Simulation summary

## Cd2ZnS3 (space group Pmn21), (100) surface, 8.0 Å film
GAM results
electron affinity: 3.97 eV

## ZrS₂Br₂, Cl incorporated on the Br sublattice in a sheet, doped with 3.57% chlorine
HISS results
remark: doubtful: the result may have an error that comes from the set-up or the analysis
electron affinity: 4.25 eV

## Pb3Sn2S2Te3 (space group Cm), (010) surface, 8.7 Å film
hybrid DFT (HSE06) results
electron affinity: 3.54 eV

## monoclinic Ge₃Se₂Te(010) surface (space group P2₁/m, #11), slab thickness = 10.1 Å
WC results
electron affinity: 4.38 eV

## RbBeI3 (space group C2/m), (001) surface, 12.0 Å film
HISS results
electron affinity: 1.42 eV

## MgCdSSe (space group Pmn21), (100) surface, 8.3 Å film
HSEsol results
electron affinity: 3.61 eV

## orthorhombic ordered CdS₀.₆Te₀.₄(100) surface (space group Imm2, #44), slab thickness = 8.6 Å
DFT (PBEsol) results
electron affinity: 4.11 eV

## monoclinic PbO₂(001) surface (space group C2/m, #12), slab thickness = 8.4 Å
DFT (PBEsol) results
electron affinity: 7.17 eV

## Sr2Sb2Te, (101) film, about 12 Å thick (on the ordered crystal's own axes), with As for the outermost Sb
HSEsol+SOC results
electron affinity: 2.74 eV

## tetragonal SrHF(101) surface (space group P4/nmm, #129), slab thickness = 13.3 Å
LAK results
electron affinity: 1.54 eV

## TlF (space group Pbcm), sheet, 2 layers
r2SCAN+rVV10 results
electron affinity: 2.36 eV

## monoclinic MgPb₂SnSe₄(010) surface (space group C2/m, #12), slab thickness = 8.3 Å
WC results
electron affinity: 3.43 eV

## rhombohedral SiSbTe₃ (space group R-3, #148), isolated sheet, 1 monolayer
HSE12s results
electron affinity: 3.81 eV

## MgPb2S3 (space group Immm), (010) surface, 11.5 Å film
DFT (LDA) results
electron affinity: 3.58 eV

## In2HfCl2Br4 (space group C2/m), (001) surface, 11.9 Å film
DFT (PBEsol) results
electron affinity: 3.74 eV

## monoclinic CsTlF₂(001) surface (space group C2/m, #12), slab thickness = 5.4 Å
DFT (LDA) results
electron affinity: 1.80 eV